Ir6RhLa12 (space group R-3), 193Ir Mössbauer effect; r2SCAN meta-GGA; Ir isomer shift δ (vs. Ir metal) 3.16 mm/s
Pt5Ir (space group C2/m), 193Ir Mössbauer effect; r2SCAN meta-GGA; Ir isomer shift δ (vs. Ir metal) -0.53 mm/s
La3Ir2Ga4 (space group C2/m), 193Ir Mössbauer spectrum; r2SCAN meta-GGA; Ir isomer shift δ (vs. Ir metal) 0.37 mm/s
Ir2BaGeP (space group I4mm), 193Ir Mössbauer effect; r2SCAN meta-GGA; Ir isomer shift δ (vs. Ir metal) -0.47 mm/s
Al3PdIr2Zr3 (space group P-62m), 193Ir Mössbauer effect; r2SCAN meta-GGA; Ir isomer shift δ (vs. Ir metal) 1.79 mm/s
In2AgIr2La5 (space group P4/mbm), 193Ir Mössbauer effect; r2SCAN meta-GGA; Ir isomer shift δ (vs. Ir metal) 2.88 mm/s
Zn2IrSr2 (space group C2/m), 193Ir Mössbauer effect; r2SCAN meta-GGA; Ir isomer shift δ (vs. Ir metal) 1.39 mm/s
Ca3Ir2Si4 (space group C2/m), 193Ir Mössbauer spectrum; r2SCAN meta-GGA; Ir isomer shift δ (vs. Ir metal) 0.45 mm/s
Ir2MgSi2 (space group I4/mmm), 193Ir Mössbauer effect; r2SCAN meta-GGA; Ir isomer shift δ (vs. Ir metal) 1.03 mm/s
Ga2IrY8 (space group C2/m), 193Ir Mössbauer effect; r2SCAN meta-GGA; Ir isomer shift δ (vs. Ir metal) 2.51 mm/s
IrZn3 (space group I4/mmm), 193Ir Mössbauer spectrum; r2SCAN meta-GGA; Ir isomer shift δ (vs. Ir metal) -0.84 mm/s
IrNi2Te6 (space group P-31m), 193Ir Mössbauer effect; r2SCAN+rVV10; Ir isomer shift δ (vs. Ir metal) -0.62 mm/s
AuIrLa3 (space group Cmcm), 193Ir Mössbauer effect; r2SCAN meta-GGA; Ir isomer shift δ (vs. Ir metal) 3.91 mm/s
PtIrMg2 (space group P4/mmm), 193Ir Mössbauer effect; r2SCAN meta-GGA; Ir isomer shift δ (vs. Ir metal) -0.35 mm/s
VIrNiS4 (space group Imma), 193Ir Mössbauer effect; r2SCAN meta-GGA; Ir isomer shift δ (vs. Ir metal) -0.72 mm/s
IrNi3Sr2Sb4 (space group P-4m2), 193Ir Mössbauer effect; r2SCAN meta-GGA; Ir isomer shift δ (vs. Ir metal) -0.65 mm/s
IrMn3Zr2 (space group R-3m), 193Ir Mössbauer effect; r2SCAN meta-GGA; Ir isomer shift δ (vs. Ir metal) 1.55 mm/s
Mg8IrPd2 (space group Immm), 193Ir Mössbauer spectrum; r2SCAN meta-GGA; Ir isomer shift δ (vs. Ir metal) 0.36 mm/s
BiIrBa2N (space group P4/mmm), 193Ir Mössbauer effect; r2SCAN+rVV10; Ir isomer shift δ (vs. Ir metal) 1.98 mm/s
Ir2Ni3B2 (space group C2/m), 193Ir Mössbauer effect; r2SCAN meta-GGA; Ir isomer shift δ (vs. Ir metal) -0.57 mm/s
VNi6Ir2 (space group C2/m), 193Ir Mössbauer spectrum; r2SCAN meta-GGA; Ir isomer shift δ (vs. Ir metal) 1.12 mm/s
Sn2IrNiSr (space group I-4m2), 193Ir Mössbauer effect; r2SCAN meta-GGA; Ir isomer shift δ (vs. Ir metal) -0.46 mm/s
InIr2Mg8 (space group Cm), 193Ir Mössbauer effect; r2SCAN meta-GGA; Ir isomer shift δ (vs. Ir metal) 0.88 mm/s
IrPdCoO6 (space group P-31c), 193Ir Mössbauer effect; r2SCAN meta-GGA; Ir isomer shift δ (vs. Ir metal) 0.64 mm/s